Computed values

Within r2SCAN, BiIrMg₃ [Pmma, no. 51] is found to have a field gradient Vzz (Ir) of -25.8 ×10²¹ V/m², a field gradient's asymmetry (Ir) of 0.40, a quadrupole coupling size (Ir) of 510 MHz and a highest NQR line (Ir) of 262 MHz.
Within r2SCAN, nickel platinum silicide (Ni<sub>3</sub>Pt<sub>4</sub>Si) [I4/mmm, No. 139] is found to have a field gradient Vzz (Pt) of -11.3 ×10²¹ V/m² and a field gradient's asymmetry (Pt) of 0.77.